First-principles data

Calculations on S3 Se1 Sn2 (space group Cm, no. 8) with PBEsol+D3 (remark: doubtful: it includes the strain energy of another functional's geometry) yield an energy relative to the P21/m ordering of 1.064 meV per atom.